Calculated properties

AuNi2Zr2 [No. 127], Ti substitutional on Zr (Ti_Zr), substituted fraction x = 1/12 by r2SCAN meta-GGA => density of states within about 0.4 eV of the Fermi level 0.671 states/eV per atom
PbIn2F4 [No. 139], ultrathin sheet, 3-layer slab by HSE06 hybrid DFT => calculated band gap 1.41 eV
Rh5NbZr6(001) slab [No. 71], 6.9 Å slab by HISS (remark: doubtful: it includes the strain energy of another functional's geometry) => surface energy 1.72 J/m²
K4HClBr2 [No. 10], neutral Cu interstitial (Cu_i), 32 atoms/cell by r2SCAN meta-GGA => largest shift of a host atom 1.486 Å
L12 Pt3Ti by HSE06 hybrid DFT => density of states within about 0.4 eV of the Fermi level 0.330 states/eV per atom
Sn2NbS6 [No. 162], ultrathin sheet, 1 ML by rVV10 (remark: doubtful: the cells may differ in a second way, such as a distortion that only some of them made, so their differences needn't come from the stated change) => work function 6.29 eV
Ca3Ag2Zn [P4/mmm], (110) surface, 10.2 Å film by r²SCAN+SOC => density of states within about 0.2 eV of the Fermi level 0.783 states/eV per atom
Al4Ti2Y(100) slab [No. 139], 10.3 Å slab by DFT (PBEsol) => work function 4.42 eV